Calculated properties

a free-standing (001) film of 6 cation layers cut from polar orthorhombic (Pca21) HfO2, polar axis c, 1×2 cell, with 2 × (OH⁻ added on the positive face and H⁺ added on the negative face), doped with 2 Sc for Hf and 1 O vacancy per 52 Å² cell, dopants in the outermost cation layer at the polarization's negative face by one-shot HSE06 on r2SCAN+rVV10 orbitals and geometries (remark: not checked against measurements) → solution energy (taking up bixbyite Sc2O3 and giving off monoclinic HfO2) -0.255 eV per Sc